1. Cu<sub>2</sub>PtSc<sub>2</sub> (I4/mmm, tetragonal): PET-MAD-S 1.6 (machine-learned potential) (remark: without LO-TO splitting) highest optical phonon frequency at Γ 269 cm-1
2. Ni<sub>2</sub>Pd<sub>2</sub>Co (I4mm, tetragonal): EAM (force field) (remark: without LO-TO splitting) highest optical phonon frequency at Γ 266 cm-1
3. Pb4Ga4GeS12 (P-421c), +2.4% biaxial strain in the (001) plane: HSE06 (remark: without LO-TO splitting) highest optical phonon frequency at Γ 398 cm-1
4. Ga<sub>2</sub>HgTe<sub>2</sub>Se<sub>2</sub> (P1, triclinic): SevenNet-l3i5 (machine-learned potential) (remark: without LO-TO splitting) highest optical phonon frequency at Γ 222 cm-1
5. Sr2Ca3Pt2 (C2/m): HSE06 (remark: without LO-TO splitting) highest optical phonon frequency at Γ 207 cm-1
6. ordered Ta<sub>0.6</sub>Nb<sub>0.4</sub>C (Immm, orthorhombic): PBEsol (remark: without LO-TO splitting) highest optical phonon frequency at Γ 670 cm-1
7. MnAgS<sub>2</sub> (P6<sub>3</sub>/mmc, hexagonal): MACE-MPA-0 (machine-learned potential) (remark: without LO-TO splitting) highest optical phonon frequency at Γ 329 cm-1
8. AlW<sub>5</sub> (C2/m, monoclinic): PBEsol (remark: without LO-TO splitting) highest optical phonon frequency at Γ 323 cm-1